DFT results

La$_5$Mo$_2$O$_{12}$ (C2, #5); r²SCAN+U; V/N: 15.5 Å³/atom
Ni16CuSn4PTeSe (I4mm); r2SCAN; V/N: 13.2 Å³/atom
Cs$_2$F$_4$O$_3$W (Cmc2$_1$, #36); r²SCAN+rVV10; V/N: 18.8 Å³/atom
CdF$_3$Na$_3$O (P4/mmm, #123); HSE06; calculated minimum direct band gap: 4.30 eV; calculated band gap with SOC: 2.16 eV
As$_4$Br$_2$F$_4$Ir$_4$Sr$_5$ (I4mm, #107); r²SCAN+rVV10; V/N: 19.6 Å³/atom
Cu$_{24}$Dy$_4$LiNa$_3$O$_{32}$ (Im$\bar{3}$, #204); r²SCAN+U (remark: 4f moments left out; the magnetic order is undecided); maximum magnetic moment on an individual atom: 0.60 μ_B; lowest energy among non-FM spin configurations, referenced to FM: -69.8 meV per magnetic atom
Ho$_3$Pt$_2$ (C2/m, #12); r2SCAN (remark: 4f moments left out); total magnetic moment per atom: 0.06 μ_B/atom
BiIn$_3$Te(10$\bar{1}$) slab (P2$_1$/m, #11); r²SCAN+rVV10; IP: 3.98 eV